compound  space group  theory  r2SCAN-calculated gap in the absence of spin-orbit effects [eV]
KTa5O13  Pbcm  r²SCAN  3.74